crystal	system	theory	remark	result
bare Ru(0001)	reaction [C2H3O2]* + Hf(MeCp)2Me(OMe) → Me* + [C2H3O2]Hf(MeCp)2(OMe)* (Hf(MeCp)2Me(OMe) = methoxo(methyl)bis(methylcyclopentadienyl)hafnium) at a full inhibitor layer of acetic acid (bound by AcOH → C2H3O2* + ½ H2; 7.6 per nm²), 1.57 nm² cell, gas at 10 Pa	transition-state theory on r²SCAN+rVV10	not checked against measurements; from a constrained structure, not a true saddle; the final products' energy is unknown; with estimated vibrations	log10 of the net rate per site in s⁻¹, ignoring competing reactions (150 °C) -48.2; log10 of the net rate per site in s⁻¹, ignoring competing reactions (250 °C) -39.9; log10 of the net rate per site in s⁻¹, ignoring competing reactions (350 °C) -34.1
amorphous SiO₂ with 4.1 OH per 100 Å² of surface	reaction [C4H7O2]* + Hf(NMe2)4 → NMe2* + [C4H7O2]Hf(NMe2)3 (Hf(NMe2)4 = tetrakis(dimethylamido)hafnium) at a full inhibitor layer of butanoic acid (bound by nPrCOOH + OH* → C4H7O2* + H2O; 3.4 per nm²), less one molecule per cell,, 1.45 nm² cell, gas at 10 Pa	transition-state theory on r²SCAN+rVV10	not checked against measurements; a higher saddle may lie on the way; an unconfirmed saddle; one patch of a glass that a learned potential made; the by-product is still bonded; the slab has a lower form; with estimated vibrations	log10 of the net rate per site in s⁻¹, ignoring competing reactions (150 °C) -9.1; log10 of the net rate per site in s⁻¹, ignoring competing reactions (250 °C) -8.4; log10 of the net rate per site in s⁻¹, ignoring competing reactions (350 °C) -7.9
AlN(0001) with a mixed 3:1 NH₂:NH₃ termination, one group on every top Al atom	reaction N-H* + Mo(cht)(CO)3 → N-Mo(CO)3(cht·H)* (Mo(cht)(CO)3 = tricarbonyl(cycloheptatriene)molybdenum), 1.00 nm² cell, gas at 10 Pa	transition-state theory on r²SCAN+rVV10	this method missed its lab check on sticking probabilities; the polar slab has an unscreened field; the product can fall back, so it assumes a further step that takes 1 s; with estimated vibrations	log10 of the net rate per site in s⁻¹, ignoring competing reactions (150 °C) -28.3; log10 of the net rate per site in s⁻¹, ignoring competing reactions (250 °C) -25.6; log10 of the net rate per site in s⁻¹, ignoring competing reactions (350 °C) -23.7; log10 of the net rate per site in s⁻¹, ignoring competing reactions (450 °C) -22.4
amorphous Ta₂O₅ with 4.7 OH per 100 Å² of surface	reaction O-[C5H13O2Si]* + Ru(EtCp)2 → O-Ru(EtCp)* + [C5H13O2Si]EtCp (Ru(EtCp)2 = bis(ethylcyclopentadienyl)ruthenium) at a full inhibitor layer of trimethoxy(propyl)silane (bound by Si(nPr)(OMe)3 + H* → SiC5H13O2* + CH4O; 1.6 per nm²), 1.27 nm² cell, gas at 10 Pa	transition-state theory on rev-vdW-DF2//r²SCAN+rVV10	not checked against measurements; a higher saddle may lie on the way; from a constrained structure, not a true saddle; one patch of a glass that a learned potential made; the products lie above the transition state; the slab has a lower form; with estimated vibrations	log10 of the net rate per site in s⁻¹, ignoring competing reactions (150 °C) -43.8; log10 of the net rate per site in s⁻¹, ignoring competing reactions (250 °C) -35.6; log10 of the net rate per site in s⁻¹, ignoring competing reactions (350 °C) -30.1
amorphous Al₂O₃ with 7.2 OH per 100 Å² of surface	reaction O-H* + Ru(tmm)(CO)3 → O-Ru(CO)3(tmm·H)* (Ru(tmm)(CO)3 = tricarbonyl(trimethylenemethane)ruthenium), 1.11 nm² cell, gas at 10 Pa	transition-state theory on optB88-vdW//r²SCAN+rVV10	r2SCAN+rVV10 missed its lab check on sticking probabilities; a lower path may exist; one patch of a glass that a learned potential made; the product can fall back, so it assumes a further step that takes 1 s; the slab has a lower form; with estimated vibrations	log10 of the net rate per site in s⁻¹, ignoring competing reactions (150 °C) -8.1; log10 of the net rate per site in s⁻¹, ignoring competing reactions (250 °C) -9.3; log10 of the net rate per site in s⁻¹, ignoring competing reactions (350 °C) -10.0; log10 of the net rate per site in s⁻¹, ignoring competing reactions (450 °C) -10.6
amorphous Si₃N₄ functionalized with fluorine at 4.3 atoms/nm² and NH at 4.3 groups/nm²	reaction N-H* + MoCl5 → N-MoCl4* + HCl, 1.16 nm² cell, gas at 10 Pa	transition-state theory on r²SCAN+rVV10	this method missed its lab check on sticking probabilities; its edge-sharing tetrahedra may be unusually reactive; one patch of a glass that a learned potential made; the slab has a lower form	log10 of the net rate per site in s⁻¹, ignoring competing reactions (150 °C) 0.8; log10 of the net rate per site in s⁻¹, ignoring competing reactions (250 °C) 0.5; log10 of the net rate per site in s⁻¹, ignoring competing reactions (350 °C) 0.3; log10 of the net rate per site in s⁻¹, ignoring competing reactions (450 °C) 0.2
amorphous HfO₂ with 6.7 OH per 100 Å² of surface	reaction FC6H4NH2 → FC6H4NH2* (which only swaps a proton with the surface), 1.19 nm² cell, gas at 10 Pa	transition-state theory on optB88-vdW//r²SCAN+rVV10	r2SCAN+rVV10 missed its lab check on sticking probabilities; a lower path may exist; one patch of a glass that a learned potential made; other bonds change too; the product can fall back, so it assumes a further step that takes 1 s; the saddle may be that of another motion; the step only swaps a proton, and leaves the molecule whole	log10 of the net rate per site in s⁻¹, ignoring competing reactions (150 °C) -0.7; log10 of the net rate per site in s⁻¹, ignoring competing reactions (250 °C) -1.5; log10 of the net rate per site in s⁻¹, ignoring competing reactions (350 °C) -3.5; log10 of the net rate per site in s⁻¹, ignoring competing reactions (450 °C) -4.9
W(110) (clean surface)	reaction MoCl5 → MoCl4* + Cl* at a full inhibitor layer of CF3COOH (bound by CF3COOH → C2OF3* + O* + ½ H2; 3.4 per nm²), 1.48 nm² cell, gas at 10 Pa	transition-state theory on r²SCAN+rVV10	not checked against measurements; from a constrained structure, not a true saddle; the product can fall back, so it assumes a further step that takes 1 s; with estimated vibrations	log10 of the net rate per site in s⁻¹, ignoring competing reactions (250 °C) -1.2; log10 of the net rate per site in s⁻¹, ignoring competing reactions (400 °C) -4.0; log10 of the net rate per site in s⁻¹, ignoring competing reactions (550 °C) -5.8
bare cubic TaN(100), distorted	reaction Mo(CO)6 → Mo(CO)5* + CO*, 1.54 nm² cell, gas at 10 Pa	transition-state theory on rev-vdW-DF2//r²SCAN+rVV10	this method missed its lab check on sticking probabilities; a structure isn't fully relaxed; its electronic state is in doubt; the ideal slab's distortion is peculiar to this cell; the product can fall back, so it assumes a further step that takes 1 s; the saddle may be that of another motion	log10 of the net rate per site in s⁻¹, ignoring competing reactions (150 °C) -4.5; log10 of the net rate per site in s⁻¹, ignoring competing reactions (250 °C) -3.5; log10 of the net rate per site in s⁻¹, ignoring competing reactions (350 °C) -2.7; log10 of the net rate per site in s⁻¹, ignoring competing reactions (450 °C) -2.2
bare TiN(100)	reaction MoO2Cl2 → MoO2Cl* + Cl* at a full inhibitor layer of 1,3-dimethylimidazol-2-ylidene (bound by IMe → C5H7N2* + ½ H2; 3.4 per nm²), less one molecule per cell,, 1.78 nm² cell, gas at 10 Pa	transition-state theory on optB88-vdW//r²SCAN+rVV10	not checked against measurements; its electronic state is in doubt; the product can fall back, so it assumes a further step that takes 1 s; with estimated vibrations	log10 of the net rate per site in s⁻¹, ignoring competing reactions (250 °C) -6.6; log10 of the net rate per site in s⁻¹, ignoring competing reactions (400 °C) -4.9; log10 of the net rate per site in s⁻¹, ignoring competing reactions (550 °C) -3.8
bare Mo(110)	reaction [C4H9O3P]H* + MoOCl4 → [C4H9O3P]MoOCl3* + HCl at a full inhibitor layer of butylphosphonic acid (bound by BuPO3H2 → PC4H10O3* + ½ H2; 5.9 per nm²), 1.54 nm² cell, gas at 10 Pa	transition-state theory on r²SCAN+rVV10	not checked against measurements; each molecule is taken to wait as the bound ion; from a constrained structure, not a true saddle; its electronic state is in doubt; the adsorbed precursor is ionized, so this holds only at about one per cell; the final products' energy is unknown; with estimated vibrations	log10 of the net rate per site in s⁻¹, ignoring competing reactions (250 °C) -36.5; log10 of the net rate per site in s⁻¹, ignoring competing reactions (400 °C) -25.7; log10 of the net rate per site in s⁻¹, ignoring competing reactions (550 °C) -20.2
hydroxylated m-ZrO₂(1̄11) with 4.5 bridging OH/nm²	reaction O-H* + Ru(dmpd)2 → O-Ru(dmpd)* + Hdmpd (Ru(dmpd)2 = bis(2,4-dimethylpentadienyl)ruthenium), 1.33 nm² cell, gas at 10 Pa	transition-state theory on ωB97M-V//r²SCAN+rVV10	r2SCAN+rVV10 missed its lab check on sticking probabilities; an upper limit	log10 of the net rate per site in s⁻¹, ignoring competing reactions (150 °C) -6.2; log10 of the net rate per site in s⁻¹, ignoring competing reactions (250 °C) -5.1; log10 of the net rate per site in s⁻¹, ignoring competing reactions (350 °C) -4.5; log10 of the net rate per site in s⁻¹, ignoring competing reactions (450 °C) -4.1
amorphous InGaZnO₄ with 6.9 OH per 100 Å² of surface	reaction Ru(tmm)(CO)3 → Ru(tmm)(CO)2* + CO (Ru(tmm)(CO)3 = tricarbonyl(trimethylenemethane)ruthenium) at a full inhibitor layer of (dimethylamino)trimethylsilane (bound by SiMe3(NMe2) + H* → SiC3H9* + C2H7N; 3.4 per nm²), 1.16 nm² cell, gas at 10 Pa	transition-state theory on optB88-vdW//r²SCAN+rVV10	not checked against measurements; a structure isn't fully relaxed; from a constrained structure, not a true saddle; one patch of a glass that a learned potential made; the final products' energy is unknown; the slab has a lower form; with estimated vibrations	log10 of the net rate per site in s⁻¹, ignoring competing reactions (150 °C) -40.6; log10 of the net rate per site in s⁻¹, ignoring competing reactions (250 °C) -33.0; log10 of the net rate per site in s⁻¹, ignoring competing reactions (350 °C) -27.8